According to rev-vdW-DF2, the reaction TaH2Cp2* → TaHCp2* + H* on N-terminated ε-TaN(10-11) has a Ta-H distance in the transition state (breaking bond) of 2.47 Å, a magnitude of the transition state's imaginary frequency (rigid slab) of 750 cm-1, a net Bader charge on the adsorbate in the transition state of -0.94 e and a zero-point correction to the forward barrier of -0.12 eV.